Within transition-state theory on optB88-vdW//r²SCAN+rVV10 (no better than guessing on published processes), the initial uptake of tetrakis(dimethylamido)hafnium with no inhibitor on Mo(110), with half a layer of O in threefold hollows (2×1) versus amorphous HfO2 with 6.7 OH per nm² (under 10 Pa of precursor) (remark: r2SCAN+rVV10 missed its lab check on sticking probabilities; first steps on ideal surfaces, not a film's selectivity; one patch of a glass that a learned potential made; this approach missed its lab check on selectivity; uptake on O-covered Mo may be too high) is found to have a log10 of the uptake rate on O-covered Mo over that on HfO2 (150 °C) of 0.0, a log10 of the uptake rate on O-covered Mo over that on HfO2 (250 °C) of 0.0 and a log10 of the uptake rate on O-covered Mo over that on HfO2 (350 °C) of 0.0.